Within DD-r2SCANH, GaAl7As8 in #38 is found to have a theoretical widest gap in the density of states around E_F of 2.347 eV and a theoretical E_gap (HOMO-LUMO) of 2.347 eV.

Within HISS, neutral antisite Ge on the As sublattice (GeAs) (site 4 of 4) in a sheet of GeAs2 (48-atom cell) (remark: doubtful) is found to have a theoretical widest gap in the density of states around E_F of 0.884 eV.

Within DFT-HSE06, Ti incorporated on the vanadium sublattice (Ti_V) (site 2 of 2) in YInV2O8 in #119 (1 in 8) is found to have a theoretical widest gap in the density of states around E_F of 3.477 eV, a theoretical E_gap (HOMO-LUMO) of 0.735 eV, a cell spin magnetic moment of 1 Bohr magnetons and a largest local spin magnetic moment μ_spin of 0.232 Bohr magnetons.

Within DFT-HSE06, a neutral O vacancy (4-fold site) in BaPbHf2O6 in Amm2 (40-atom cell) is found to have a theoretical widest gap in the density of states around E_F of 2.298 eV and a theoretical E_gap (HOMO-LUMO) of 2.298 eV.